First-principles data

| Formula | Symmetry | Case | Method | Formation enthalpy [eV/atom] | lab value |
|---|---|---|---|---|---|
| cesium dithionate (Cs₂S₂O₆) | No. 186 | - | DFT (r2SCAN) | -1.78 | - |
| Sc₂Mo₂C₃ | No. 12 | - | DFT (r2SCAN) | -0.53 | - |
| NaCuTe2 | P21/c | - | DFT (r2SCAN) | -0.41 | - |
| Sr₃SiCl₂ | No. 71 | - | r2SCAN+rVV10 | -1.67 | - |
| LaIn₄ | No. 74 | - | DFT (r2SCAN) | -0.48 | - |
| LuPdGa | No. 62 | - | DFT (r2SCAN) | -0.92 | - |
| HfNb₂C₂ | No. 166 | - | DFT (r2SCAN) | -0.78 | - |
| Ge | P43212 | - | hybrid DFT (HSE06) | 0.17 | - |
| Nb₃Te₂ | No. 139 | - | r2SCAN+rVV10 | -0.42 | - |
| silver(I) phosphate (Ag₃PO₄) | No. 218 | - | r2SCAN+rVV10 | -1.24 | formation enthalpy -990 kJ/mol (cubic, 298 K) |
| CaTi₂SnO₆ | No. 38 | - | hybrid DFT (HSE06) | -2.82 | - |
| Cu2PSe3 | C2/m | - | DFT (r2SCAN) | -0.14 | - |
| AgHgBr3 | C2/m | - | r2SCAN+D4 | -0.48 | - |
| Zn3Ni36MnO40 | P-1 | - | hybrid DFT (HSE06) | -1.48 | - |
| Hg₃In | No. 221 | - | DFT (r2SCAN) | 0.00 | - |
| CdMn₁₆Cr₇O₃₂ | No. 1 | - | hybrid DFT (HSE06) | -2.06 | - |
| Ti₅Ta₂Nb₅ | No. 12 | - | DFT (r2SCAN) | 0.04 | - |
| Y₄AsTe₃ | No. 65 | - | DFT (r2SCAN) | -1.64 | - |
| B₂CS | No. 122 | - | r2SCAN+rVV10 | -0.26 | - |
| BiInTe | No. 62 | - | DFT (r2SCAN) | -0.33 | - |
| double perovskite Sr₂NdTaO₆ | - | - | DFT (r2SCAN) | -3.38 | - |
| NASICON-type NZP | - | - | r2SCAN+rVV10 | -2.97 | - |
| Cu₂Au₅Al | No. 55 | - | DFT (r2SCAN) | -0.15 | - |
| cobalt dioxide (CoO₂) | No. 136 | - | DFT (r2SCAN) | -1.12 | - |
| silver bismuth tungstate (AgBiW₂O₈) | No. 12 | - | hybrid DFT (HSE06) | -1.71 | - |
| LaMgI₅ | No. 63 | - | r2SCAN+rVV10 | -1.52 | - |
| beryllium arsenide (Be₃As₂) | No. 206 | spin-restricted | r2SCAN+rVV10 | -0.14 | - |
| HfZr₂N₄ | No. 62 | - | DFT (r2SCAN) | -1.75 | - |
| ThCr2Si2-type SmIr₂Si₂ | - | - | DFT (r2SCAN) | -1.17 | - |
| WAl₁₂ | No. 204 | - | revTPSS | -0.06 | - |
| Ru16AuSi15 | Fm-3m | - | DFT (r2SCAN) | -0.56 | - |
| AgHg₈Cd₂₃Te₃₂ | No. 111 | - | r2SCAN+rVV10 | -0.40 | - |